First-principles data

Compound & Symmetry & System & Functional & Remark & Result \\
\hline
MnO$_4$Ti & P2$_1$/c, no. 14 & neutral O vacancy (V$_\text{O}$) (next to 1 Mn and 2 Ti), 36-atom cell & r2SCAN+rVV10 & doubtful: the moment doesn't fit the electron count, so bands are partly filled on this k-mesh & net spin moment of the cell 0.667 μB; largest spin moment on one atom 3.179 μB \\
AcCuF6 & R-3m & (11-20) surface, 7.1 Å film & vdW-DF2 & - & electron affinity 8.16 eV \\
tavorite FLiNiO$_4$S & - & neutral S-on-Ni antisite defect (S$_\text{Ni}$) (site 1 of 2), 32-atom cell & r2SCAN-L & - & net spin moment of the cell 0.000 μB; largest spin moment on one atom 1.689 μB \\
Bi$_2$CaNbO$_8$ (010) surface & Cmmm, no. 65 & 10.7 Å film & r2SCAN+D3(BJ)-ATM & - & surface energy 0.74 J/m2 \\
BaCuGeSr (11-20) surface & R3m, no. 160 & 10.8 Å film & LDA & - & work function 2.90 eV \\
In$_3$Mg$_5$Sr$_2$ & P-4m2, no. 115 & neutral Sr interstitial (Sr$_\text{i}$), 30-atom cell, from the pure elements & r2SCAN+rVV10 & doubtful & formation energy 0.08 eV \\
EuOF (europium oxide fluoride) & R-3m, no. 166 & (0001) facet, 6.4 Å film & GGA-PBEsol & - & mean distance to the nearest neighbour 2.340 Å; distance between the film's outermost nuclei 4.637 Å; shortest distance between two atoms 2.312 Å \\
AlOY$_3$ & Pm-3m, no. 221 & neutral Al-on-Y antisite defect (Al$_\text{Y}$), 40-atom cell, from the pure elements & LDA & doubtful: it includes the strain energy of another functional's geometry & formation energy 2.05 eV \\
Mo$_4$TaTi$_2$W$_2$ (001) surface & C2/m, no. 12 & 13.4 Å film & HSE12s & - & density of states within about 0.2 eV of the Fermi level 0.732 states/eV per atom \\
AuIn$_2$Ni (10-10) surface & P-3m1, no. 164 & 14.4 Å film & GGA-PBEsol & - & work function 4.03 eV \\
H$_6$HfK$_2$ & P-62m, no. 189 & - & r²SCAN & - & electron effective mass 1.52 m_e \\
pyrochlore-type indium pyrosilicate & - & Li dopant on a Si site (Li$_\text{Si}$), 1 in 8 & HSE06 & doubtful: the cell isn't fully relaxed & calculated widest gap near the Fermi level 2.109 eV; calculated gap between filled and empty levels 0.000 eV; net spin moment of the cell 3 μB; largest spin moment on one atom 0.525 μB \\